DFT results

Pd$_3$Be [No. 63]
functional: r2SCAN meta-GGA
remark: not checked against measurements
electron-phonon coupling constant λ: 0.142
transport e-ph coupling strength in the a direction, λ$_{tr}$,a: 0.129
transport electron-phonon coupling constant λ$_{tr}$ along b: 0.137
λ$_{tr}$ along the c axis: 0.151
ω$_{log}$: 14.2 meV